hybrid DFT (HSE06) run on (112̄0)-oriented rhombohedral FeCo₂Ni surface (No. 160), 7.4 Å film finished: theoretical band gap = 0.00 eV
DFT (r2SCAN) run on ErAg2In (Fm-3m) finished: theoretical band gap = 0.00 eV
hybrid DFT (HSE06) run on (112̄0)-oriented trigonal La₃N₂S surface (No. 164), 5.7 Å film finished: work function = 2.10 eV
DFT (r2SCAN) run on monoclinic Pd₂In (No. 12), neutral interstitial B atom, 36-atom cell, Pd-rich finished: formation energy = 1.00 eV
B1WC run on tetragonal K₅CoPoO₂ (No. 123) finished: theoretical gap between filled and empty levels = 1.881 eV, largest spin moment on one atom = 1.834 μB
PET-OMat-S (machine-learned potential) run on tetragonal MnCo₅Ga₂ (No. 139) (remark: without LO-TO splitting) finished: highest zone-center phonon = 268 cm⁻¹
rigid-ion Morse (force field) run on monoclinic ordered Si₀.₅Ge₀.₅O₂ (No. 5) (remark: doubtful: the cell and its end members may not have kept one structure) finished: energy of mixing from SiO2 and GeO2 in the Ibam structure = 14.67 meV/atom
BEEF-vdW run on cubic Cs₂GeBr₆ (No. 225), neutral Ge-site vacancy, 36-atom cell (remark: doubtful) finished: theoretical widest gap near the Fermi level = 0.256 eV